[DFT (PBE)] tetragonal magnesium gallium oxide (I4_1/amd, #141): lattice constant a = 5.980 Å, lattice constant c = 8.455 Å
[r2SCAN meta-GGA] tetragonal Si5GeN8 (I-4, #82): shear modulus (Hill average) = 154.4 GPa, Young's modulus (Hill average) = 387.6 GPa, energy of mixing from Ge3N4 and Si3N4 in the I-43d structure = 4.124 meV/atom, Poisson's ratio (Hill average) = 0.255, Vickers hardness (empirical estimate) = 23.32 GPa, longitudinal speed of sound in a polycrystal = 10.94 km/s
[PET-OMAD-S (machine-learned potential)] monoclinic In4AlP2As3 (C2, #5), (100) surface, 4.7 Å thick film: surface energy = 0.9 J/m2
[PBE0@PBE] monoclinic InGaAl4As4Sb2 (Cm, #8): calculated band gap = 2.1 eV